Calculated properties

La₅Pt₂Ge (I4/mcm, #140), spin-unpolarized by PBE => crystallographic density D_x 8.46 g/cm^3, crystal binding energy relative to isolated atoms 5.33 eV atom⁻¹, Fermi-level density of states 0.82 per eV per atom
Sr₂C₃ON₄(CO₃) (P1, #1) by r2SCAN+rVV10 => crystallographic density D_x 3.45 g/cm^3, crystal binding energy relative to isolated atoms 6.02 eV atom⁻¹
BaSrIrH₅ (P4/nmm, #129) by r2SCAN => crystallographic density D_x 5.85 g/cm^3, formation energy with respect to competing phases 1 meV/atom, crystal binding energy relative to isolated atoms 3.52 eV atom⁻¹
HgCr₂Se₃S (Imm2, #44) by r2SCAN => crystallographic density D_x 6.23 g/cm^3, formation energy with respect to competing phases 9 meV/atom, crystal binding energy relative to isolated atoms 3.30 eV atom⁻¹
MnZr₂Cl₆ (P3̄m1, #164) by r2SCAN+U => crystallographic density D_x 3.44 g/cm^3
PdCl (Cmcm, #63) by optB86b-vdW => crystallographic density D_x 5.66 g/cm^3, formation energy with respect to competing phases 307 meV/atom, Fermi-level density of states 0.70 per eV per atom
Zr₃V₄Ge₄ (I4/mmm, #139) by PBEsol => crystallographic density D_x 7.21 g/cm^3, Fermi-level density of states 0.42 per eV per atom
Na₂PuF₆ (P3, #143) by r2SCAN => crystallographic density D_x 6.01 g/cm^3, formation energy with respect to competing phases 7 meV/atom, crystal binding energy relative to isolated atoms 4.73 eV atom⁻¹
K2PdAs2 (Cmcm) by r2SCAN => crystallographic density D_x 4.15 g/cm^3, crystal binding energy relative to isolated atoms 2.75 eV atom⁻¹, Fermi-level density of states 0.647 per eV per atom
UO₂(OH)₂·H₂O (Ama2, #40) by r2SCAN+rVV10 => crystallographic density D_x 4.13 g/cm^3, crystal binding energy relative to isolated atoms 4.86 eV atom⁻¹; vs measured: UO3(H2O)2 (schoepite, Pbca): density 4.83 g/cm³ (X-ray density from cell)
SrHfF₆ (R3̄m, #166) by r2SCAN+rVV10 => crystallographic density D_x 5.71 g/cm^3, formation energy with respect to competing phases 87 meV/atom, crystal binding energy relative to isolated atoms 5.88 eV atom⁻¹
Rb2S3 (Cmc21) by PBE => crystallographic density D_x 2.76 g/cm^3, formation energy with respect to competing phases -15 meV/atom, crystal binding energy relative to isolated atoms 2.94 eV atom⁻¹; vs measured: density 2.68 g/cm³